Simulation summary

[r²SCAN+rVV10] C10H10BiBr5N2 (space group P-1, No. 2): energy above hull = 162 meV/atom, cohesive energy = 4.52 eV/atom, density = 3.07 g/cm³, formation energy with spin-orbit coupling = -0.221 eV/atom